Calculated properties

Task: estimate the HSE06 result for monoclinic Mn2CdHgS3Se [Pm] (remark: not the ground state).
Answer: total magnetic moment per atom 1.25 μB/atom

Q: What does HISS give for TiRh5 [Cmmm] (remark: without LO-TO splitting)?
A: The ω_max(Γ) is 277 cm-1.

Task: estimate the HSE12s result for rhombohedral Au2Ag3 [R-3m] (cell parameters taken from Ni2Ag3).
Answer: theoretical electronic band gap 0.00 eV

Task: estimate the r2SCAN result for open-framework silicon (Si24) [Cmcm] (+1% (010) biaxial strain).
Answer: softest optical mode frequency at q = 0 (negative if unstable) 61.55 cm-1